First-principles data

low-density a-InGaZnO4 model with ρ = 5.53 g·cm⁻³, O atom (bonded to 1 In, 1 Ga and 1 Zn; 2.92 Å from the defect) at an O vacancy holding one H (charge +1; as H on metal; the missing O was bonded to 1 In, 2 Ga and 1 Zn; nearest metals Ga at 1.7 Å, In at 2.5 Å, Ga at 2.6 Å, Zn at 2.7 Å and Ga at 3.4 Å) by LAK on r2SCAN geometries (remark: such values missed their lab check; a learned potential made the glass; the sign means little, as η is near 1) → ¹⁷O NMR quadrupolar coupling parameter C_Q -4.12 MHz